Calculated properties

Crystal	Symmetry	System	Functional	Result
triclinic GaPSSe<sub>3</sub>	P1	-	DSH	calculated smallest valence-to-conduction band gap at the same k-point 3.402 eV
hexagonal Cu<sub>2</sub>Hf	P6/mmm	-	DFT-r2SCAN	cell volume per atom 14.8 Å³ per atom
SrInClBr2	P21/m	-1.2% biaxial strain in the (001) plane	DFT-PBEsol	ΔE vs. the undeformed cell 0.764 meV atom⁻¹; mean biaxial stress (tension positive) -0.318 GPa
tetragonal ZnPtAgHf	I-4m2	lattice fixed to that of HfRhPtZn	DFT-r2SCAN	intrinsic resistivity at 300 K 30.0 μΩ·cm